Computed values

rev-vdW-DF2 run on α-cristobalite SiO2(101) with 4.9 single silanols per nm², band of the Si-O stretch of OH bonded to Si (mixed with the bend of OH bonded to Si; motion of the slab's own bonds; 6 modes per cell) at the reacting site before the step O-H* + SiMe3(OEt) → O-SiMe2(OEt)* + CH4, 1.6 nm² cell (remark: such values missed their lab check in r2SCAN+rVV10) finished: intensity-weighted ⟨ν̃_harm⟩ = 894 cm⁻¹